crystal & space group & system & theory & result \\
\hline
BaLa₂SnO₆ & R3̄ & - & HSE06 & electron band mass 0.48 m_e \\
ordered Mg₀.₁₂₅Zn₀.₈₇₅O & Cm & +1.6% biaxial strain in the (100) plane, other dimensions held & HSE06@PBE & calculated E_gap 2.75 eV \\
Mg₃Zn₃S₂Se₄ & P3m1 & at 4 GPa & RS-DDH & calculated Eg (direct) 3.329 eV \\
Pb₄H₆Cl₁₀Si₄ & P1̄ & - & HSEsol & calculated Eg (direct) 3.151 eV \\
ordered MgSe₀.₁₂₅Te₀.₈₇₅ & Pmm2 & - & PBEsol & calculated Eg (direct) 2.135 eV \\
GaBP₂ & P4̄m2 & - & r2SCAN & bulk modulus B 119 GPa \\
Ta₃Ni₄ & I4/mmm & +2% uniaxial strain along [100] & MACE-MPA-0 (machine-learned potential) & E_strain 1.810 meV per atom; σ (uniaxial, tension positive) 2.066 GPa \\
Li₄OBr₂ & I4/mmm & -1% biaxial strain in the (110) plane & HSE06 & mean atomic volume 14.8 Å^3/atom \\